Computed values

compound  space group  case  method  remark  electron effective mass m* [m₀]  expt.
Al6Si5  R-3c, No. 167  uniaxial strain ∥ [0001]: +2%, transverse dimensions constant  DFT-PBEsol  -  0.25  -
wurtzite ZnO  -  (10-10) in-plane biaxial strain of -1.2%  DFT-PBEsol  -  0.14  unstrained ZnO (P63mc): electron mass = 0.27 m_e (mean value)
Mg6TiO8  Fm-3m, No. 225  -  DFT (LDA)  doubtful  2.58  -
KMgBiF6  P312, No. 149  under an applied pressure of 3 GPa  TASK  -  1.83  -
Li2Si3O7  Pbcm  +1.6% uniaxial strain along [100]  r2SCAN+rVV10  -  0.55  -
Ga4Al4Te3SeS4  P3m1  -  rev-vdW-DF2  doubtful  0.19  -
C2H4N2Se2  P2_1/c, No. 14  -  rVV10  -  1.10  -
Pb2ZrO2Se2  I4/mmm, No. 139  ε_[110] = +1%, uniaxial  r2SCAN+SOC  -  0.34  -
Ga2Al2PAs3  P3m1  +2% uniaxial strain along [0001]  hybrid DFT (HSE06)  -  0.32  -
urea (CH4N2O)  -  under an applied pressure of 1 GPa  HSE06+D3  -  0.78  -
Hg2Mg3S4Se  I-4m2, No. 119  -  MGGAC  -  0.25  -
PtS  P4_2/mmc, No. 131  (001) in-plane biaxial strain of +1.5%  DFT (r2SCAN)  -  1.03  -
Sn3Pt2S10  P-3m1  -  r2SCAN+D3(BJ)  -  0.70  -
Al4B3P3As4  R3m, No. 160  ε_[0001] = -0.75%, uniaxial  SCAN  doubtful  0.21  -
Li2ThAs2  P-3m1  -  DFT (r2SCAN)  -  0.62  -
Pb2Sn6Se7S  Cm, No. 8  -  DFT (r2SCAN)  -  0.22  -